Computed values

We ran DFT (r2SCAN) on MgZr3Ir2NiIn2 (Amm2) and found that its E_f is -0.65 eV/atom. When Nb3ReSn4W4 (#38) is calculated with DFT (r2SCAN), the E_f is 0.02 eV/atom.